Ba1 Cr1 F1 Se2 [P21/m] by r²SCAN → C11 83.3 GPa, C12 41.1 GPa, C13 37.0 GPa, C22 116 GPa, C23 38.8 GPa, C33 75.7 GPa
Al1 In1 Mg1 S4 [Imma] by r2SCAN shifted to the HSE06 gap → refractive index na at 589 nm 2.49, refractive index along the b axis at 589 nm 2.46, refractive index n in the crystallographic c direction at λ = 589 nm 2.49
Ag2 As1 O4 Tl1 [I-42m] by r²SCAN → in-plane (ab) electron effective mass 0.61 m0, electron effective mass along [001] 0.57 m0
Co1 F6 Re1 [R-3] by HSE06 → calculated smallest valence-to-conduction band separation at the same k-point 4.46 eV
Na3VO2(HIO6)·5H2O [P-1] by r2SCAN+rVV10 → average electron effective mass 33.00 m0
LaRuAs2 [I4/mmm] by r²SCAN → La-5d N(EF) per eV per La atom 0.34, La-4f N(EF) per eV per La atom 0.061, Ru-4d N(EF) per eV per Ru atom 0.40, As-4s N(EF) per eV per As atom 0.018, As-4p N(EF) per eV per As atom 0.19
C14H6Br2O2 [P-1] by HSE06 → calculated smallest valence-to-conduction band separation at the same k-point 2.13 eV, calculated Eg (with SOC) 2.13 eV
Fe1 O8 P2 V1 [P1] by r2SCAN+U → compression modulus 146 GPa
CrCoP2 [Pmn21] by r²SCAN → compression modulus 153 GPa
Cs2 F6 Sn1 [P-3m1] by HSE06 → calculated smallest valence-to-conduction band separation at the same k-point 8.05 eV, calculated Eg (with SOC) 8.00 eV, calculated lowest direct energy gap with spin–orbit effects 8.00 eV
Ni2 Sc5 Y2 [Cmce] by r²SCAN → Y magnetic moment 0.23 μB
Al5 Ti3 [Pmmm] by r²SCAN → mean atomic volume 16 Å³/atom
Hf1 O1 S1 [P213] by r²SCAN → ⟨V_Bader⟩(Hf) 11.0 Å³, ⟨V_Bader⟩(O) 11.9 Å³, ⟨V_Bader⟩(S) 22.9 Å³
Fe1 P1 Zr1 [Pnma] by r²SCAN → g(EF) 0.41 per eV per atom
Hf4PtGe [P4/mcc] by r²SCAN → mean atomic volume 20 Å³/atom
Ca2 O8 Sn3 [P63mc] by r²SCAN → ⟨V_Bader⟩(Ca) 12.8 Å³, ⟨V_Bader⟩(Sn) 10.5 Å³, ⟨V_Bader⟩(O) 15.9 Å³
Ca2 Sn3 Sr1 Te6 [C2/m] by HSE06 → calculated smallest valence-to-conduction band separation at the same k-point 1.56 eV, calculated Eg (with SOC) 1.37 eV, calculated lowest direct energy gap with spin–orbit effects 1.37 eV
Ba1 Hf2 O7 Sr2 [I4/mmm] by r2SCAN+SOC → valence-band spin splitting 0.00 meV, coefficient α of the SOC-induced valence-band spin splitting 0.00 eV Å, spin-splitting energy ΔE (CB) 0.00 meV, conduction-band spin-splitting coefficient α 0.00 eV Å
Zr2Nb3Ru [P63/mmc] by r²SCAN → average Zr Bader charge 1.24 e, average Nb Bader charge -0.17 e, average Ru Bader charge -1.96 e
HfGeCl6 [P-31c] by r2SCAN+rVV10 → average electron effective mass 14.00 m0
cubic perovskite RbPaO3 by r²SCAN → valence-band separation Ev1 − Ev2 0.00 eV
Pd1 Se4 U1 [P2/m] by r2SCAN+rVV10 → mean atomic volume 24 Å³/atom
Ge2SbTe4 [C2/m] by r2SCAN+rVV10 → Vzz at the Ge nucleus 1.01 ×10²¹ V/m², germanium electric field gradient (EFG) asymmetry parameter 0.71, Ge quadrupolar coupling constant CQ (absolute value) 4.76 MHz, highest Ge NQR frequency 0.760 MHz, Vzz at the Sb nucleus 5.24 ×10²¹ V/m², antimony electric field gradient (EFG) asymmetry parameter 0.82
B2 K3 O6 Sm1 [Pnma] by r²SCAN → electron effective mass for density of states calculations 0.56 m0, effective density of states for electrons at T = 300 K 1.1e+19 cm⁻³, energy offset of the second conduction band from the first 0.90 eV, mh* 4.5 m0, m*_DOS,h 7.4 m0, VB effective density of states at 300 K 5.1e+20 cm⁻³
Ba2 Cr3 O8 Y1 [P4/mmm] by r2SCAN+U → net magnetization 0.22 T, spin polarization at the Fermi level -54 %
Ga2 La1 Pd1 Pt2 [P-3m1] by r²SCAN → g(EF) 0.37 per eV per atom
BaW6O18 [P6mm] by r2SCAN+U → formation energy from the elements -2.3 eV per atom
Mn2 O7 Sc2 [Fd-3m] by HSE06 → calculated smallest valence-to-conduction band separation at the same k-point 2.89 eV
Hf3PdAl3Ge2 [P-62m] by r²SCAN → L* value 78, colour parameter a* -5, b* 7, CIE 1976 a,b chroma 9
C6H4Cl2CoN2 [Pnma] by r2SCAN+rVV10 (remark: elastically unstable) → density 1.93 g cm⁻³
Tl4Y3BiS8 [R-3m] by r2SCAN+rVV10 → formation energy from the elements -1.4 eV per atom
F6 Hf1 In2 [P-3m1] by r2SCAN+rVV10 → Hf–F nearest-neighbor distance 2.01 Å, In–F nearest-neighbor distance 2.49 Å